DFT results

We ran r²SCAN on N at 6.9 atoms per nm² sandwiched by CsCl-type NiAl(110) on either side (lower layer first, close-packed rows parallel) (remark: an idealized interface; a lower structure may exist) and found that its net Bader charge of the N normalized to interface area is -15.6 e/nm².
When the first transition state in the aqueous cleavage of the Si-Cl bond of Si(OSiH3)2(OH)-Cl (a cluster model of SiO2 with leftover Cl) by water (helped by HF) (3 further explicit waters, etchant at 1 mol/L, associative path; at this point: Si-O forms and H transfer) is calculated with ωB97M-V/SMD//B3LYP-D4, the Wiberg bond order between the central Si and the leaving Cl is 0.69, the IAO net charge q(Si) of the central atom is 1.77 e, the IAO partial charge of the leaving chlorine atom is -0.45 e and the Wiberg index for the partially formed Si-O bond is 0.20.
When ZrTi₂Ga₄ in I4/mmm (after r2SCAN structural relaxation) is calculated with PBEsol, the average Fermi velocity is 3.83 ×10⁵ m/s.
When W_Hf–Oᵢ in ordered Hf₀.₅Zr₀.₅O₂ in Pc (polar orthorhombic phase, Hf and Zr in alternate (001) planes, charge 0, on the O site with 2 Hf at 2.04 to 2.13 Å and 1 Zr at 2.17 Å, atom: O with 1 W at 1.84 Å, 1 O at 2.29 Å and 2 Zr at 2.39 to 2.40 Å, part of the defect) is calculated with HSE06 ΔSCF on r²SCAN geometries (remark: such values missed their lab check), the O 1s BE shift referenced to the mean over O sites in the pristine host is -0.07 eV.